DFT results

We ran r²SCAN on KNa5H6 (space group C2/m) and found that its mh* (16° from c) is 2.1 m₀, its hole effective mass mh* at 16° from the (100) normal is 2.8 m₀ and its b-axis hole effective mass is 3.5 m₀. We ran r²SCAN on pure-silica chabazite (SiO2) and found that its effective hole mass along the crystallographic c axis is 38 m₀. When Rb2Cr2TiSe6 (space group C2/m) is calculated with r2SCAN+rVV10, the hole effective mass along a is 0.64 m₀, the b-axis hole effective mass is 0.68 m₀ and the mh* (⊥ ab plane) is 23 m₀. We ran r²SCAN on GdAgSeS (space group P2_1) and found that its b-axis hole effective mass is 0.55 m₀, its hole effective mass mh* at 20° from the (100) normal is 0.64 m₀ and its m*h (12° off [10−1]) is 0.79 m₀. When C14H12Ag2N8S2 (space group Aea2) is calculated with r2SCAN+rVV10, the hole effective mass along a is 1.8 m₀ and the effective hole mass along the crystallographic c axis is 2.5 m₀. We ran r2SCAN+rVV10 on BaCeBr6 (space group Cc) and found that its mh* (⊥ ab plane) is 3.1 m₀, its b-axis hole effective mass is 13 m₀ and its hole effective mass along a is 25 m₀. When TlCaBr3 (space group Cmcm) is calculated with r2SCAN+rVV10, the hole effective mass along a is 2.0 m₀, the b-axis hole effective mass is 2.6 m₀ and the effective hole mass along the crystallographic c axis is 3.0 m₀. We ran r²SCAN on GeNb2O6 (space group R3) and found that its hole effective mass in the ab plane is 12 m₀ and its effective hole mass along the crystallographic c axis is 5.6 m₀. When C13H18N2O6 (space group P-1) is calculated with r2SCAN+rVV10, the b-axis hole effective mass is 1.2 m₀. We ran r2SCAN+rVV10 on K2DyHoSe4 (space group P2/m) and found that its b-axis hole effective mass is 0.50 m₀, its hole effective mass along a is 0.50 m₀ and its mh* (⊥ ab plane) is 3.0 m₀. We ran r2SCAN+U+rVV10 on CsCrVI6 (space group P312) and found that its hole effective mass in the ab plane is 20 m₀ and its effective hole mass along the crystallographic c axis is 20 m₀. We ran r²SCAN on LiCaGaF6 (space group P-31c) and found that its hole effective mass in the ab plane is 34 m₀ and its effective hole mass along the crystallographic c axis is 14 m₀. We ran r2SCAN+rVV10 on C7H10AgN3O3 (space group P-1) and found that its hole effective mass mh* at 20° from the (100) normal is 8.0 m₀, its effective mass of holes at 16° to the b-axis is 10 m₀ and its effective mass of holes at 9° to the ab-plane normal is 21 m₀. We ran r2SCAN+rVV10 on CaH4I2O10·4H2O (space group C2/c) and found that its hole effective mass mh* at 9° from the (100) normal is 7.9 m₀, its b-axis hole effective mass is 18 m₀ and its mh* (9° from c) is 22 m₀. When Na2Pb2InBr7 (space group Imm2) is calculated with r2SCAN+rVV10, the effective hole mass along the crystallographic c axis is 0.19 m₀ and the hole effective mass along a is 0.27 m₀. We ran r2SCAN+U on Ca2MnWO6 (space group R3) and found that its hole effective mass in the ab plane is 14 m₀ and its effective hole mass along the crystallographic c axis is 5.2 m₀. When Ca6Cr2N6H (space group R-3) is calculated with r²SCAN, the hole effective mass in the ab plane is 5.8 m₀ and the effective hole mass along the crystallographic c axis is 11 m₀. When Ba2PuO3 (space group Cmc2_1) is calculated with r²SCAN, the effective hole mass along the crystallographic c axis is 16 m₀. We ran r2SCAN+U on TlCo(SO4)2 (space group C2/m) and found that its m*h (16° off [10−1]) is 1.9 m₀, its b-axis hole effective mass is 4.4 m₀ and its m*h (16° off [101]) is 9.4 m₀. We ran r²SCAN on BaTaN2 (space group Cmce) and found that its effective hole mass along the crystallographic c axis is 0.41 m₀, its b-axis hole effective mass is 0.53 m₀ and its hole effective mass along a is 1.4 m₀. When KBe2PH2 (space group Cmcm) is calculated with r²SCAN, the hole effective mass along a is 0.53 m₀, the effective hole mass along the crystallographic c axis is 1.5 m₀ and the b-axis hole effective mass is 3.3 m₀. When C10H11BrClNO3 (space group P21) is calculated with r2SCAN+rVV10, the mh* (4° from c) is 7.9 m₀ and the b-axis hole effective mass is 10 m₀. When KTi2F7 (space group P2/m) is calculated with r2SCAN+U, the mh* (12° from c) is 21 m₀ and the b-axis hole effective mass is 36 m₀. We ran r2SCAN+rVV10 on Sr2ZnSbAs (space group Cmc2_1) and found that its hole effective mass along a is 0.11 m₀, its b-axis hole effective mass is 0.56 m₀ and its effective hole mass along the crystallographic c axis is 0.64 m₀.